When AlI2 adsorbed on the Al/Ir termination of IrAl(110) is calculated with rev-vdW-DF2 (remark: some starts fell apart, so it may be short-lived), the minimum adsorbate–surface Al–Ir distance is 2.35 Å, the minimum Al-Al bond length between adsorbate and surface is 3.10 Å, the minimum adsorbate–surface I–Ir distance is 2.77 Å and the longest Al-I bond length in the adsorbate is 2.80 Å.